First-principles data

Compound; Symmetry; Method; Result
CdRh4Zn4; I4mm, #107; r²SCAN; total magnetic moment per atom 0.00 Bohr magnetons per atom
CrKSeTe; F-43m, #216; r2SCAN+rVV10; mean atomic volume 25.6 Å3/atom
Cs2PbZn; Cmcm, #63; r²SCAN; ΔHf -0.23 eV atom⁻¹
O6ReRu; R-3, #148; r²SCAN; "shear modulus G 85 GPa; Young's modulus (Y) 155 GPa"
Ti2AuGa; I-4m2; r²SCAN; ΔHf -0.39 eV atom⁻¹
Mn3Ti2TcO9; P3c1; r2SCAN+U; "calculated density 5.13 g/cm^3; decomposition energy (negative if stable) 36 meV per atom"
BHf3N5; Pbam, #55; r²SCAN; theoretical Eg^dir 0.61 eV
CrIrNi2; P4/nmm, #129; r²SCAN; "site magnetic moment (max.) 2.27 μ_B; magnetisation μ0M 0.00 T; abs(P(EF)) 0.00 %; ferromagnetic stabilization energy relative to the lowest competing magnetic order -238 meV per magnetic atom"